DFT results

* gaseous BiMe: PBE0-D3(BJ) Bi-C bond length (central atom to ligand) 2.258 angstrom, IAO charge on the central Bi 0.21 e, Bader charge of the central Bi atom 0.29 e
* gaseous BiMe2(OSiMe3): PBE0-D3(BJ) Bi-C bond length (central atom to ligand) 2.234 angstrom, Bi-O bond length (central atom to ligand) 2.076 angstrom, IAO charge on the central Bi 1.00 e, Bader charge of the central Bi atom 1.25 e
* gaseous BiMe2(NEt2): PBE0-D3(BJ) Bi-C bond length (central atom to ligand) 2.245 angstrom, Bi-N bond length (central atom to ligand) 2.179 angstrom, IAO charge on the central Bi 0.82 e, Bader charge of the central Bi atom 1.10 e
* gaseous Bi(vinyl)2⁺, singlet, cation of: divinylbismuth: ωB97X-D3(BJ) Bi–C distance (center to ligand) 2.148 angstrom, ∠C–Bi–C 97 deg
* gaseous BiPh3, name: triphenylbismuth: ωB97X-D3(BJ) Bi–C distance (center to ligand) 2.217 angstrom, ∠C–Bi–C 94 deg
* gaseous BiMe3: PBE0-D3(BJ) Bi-C bond length (central atom to ligand) 2.250 angstrom, IAO charge on the central Bi 0.73 e, Bader charge of the central Bi atom 0.95 e